Simulation summary

* F-covered RuAl(110) at a coverage of 16.0 F atoms/nm², starting from the clean surface, 1.00 nm² surface cell: r2SCAN+rVV10 (remark: a rebuilt layer, which a real surface needn't reach; r2SCAN+rVV10's magnetism here may be an artefact) number of back bonds broken in the simulation cell 36
* initially bare AlN(10$\bar{1}$0), after replacing 2.2 N per nm² by 3 F each, 0.93 nm² surface cell: r2SCAN+rVV10 number of back bonds broken in the simulation cell 0.0
* initially bare Cu(111), after adsorbing 4.6 F per nm², 0.66 nm² cell: r2SCAN+rVV10 number of back bonds broken in the simulation cell 0.0
* HF-modified hydroxylated α-cristobalite SiO$_{2}$(101), starting from 4.9 single silanols per nm² and adsorbing 1.2 HF per nm², 1.63 nm² surface cell: r2SCAN+rVV10 number of back bonds broken in the simulation cell 0.0